Simulation summary

At the r2SCAN+rVV10 level, the ligand transfer F* + NbCl5 → Cl* + NbFCl4, which hands Cl to a top Si atom (originally bonded to 3 O and 1 F) on amorphous SiO2 with 4.1 F per nm² (1.45 nm² cell) (remark: one patch of a glass that a learned potential made; the surface is metastable, as it has a lower form) shows a length of the new Cl-Si bond in the product of 2.01 Å.